Simulation summary

compound, system, theory, remark, average interatomic distance in the bonds that stretch [Å]
β-Si3N4(0001) with 6.0 NH2 and 6.0 NH per nm², "band of the N-H stretch of hydrogen-bonded NH bonded to two Si (the higher in wavenumber of 2 such; one mode per cell) at the reacting site after the step N-H* + SiH2I2 → N-SiH2I* + HI, 1.5 nm² cell", DFT (PBEsol), the product may have lower forms, 1.046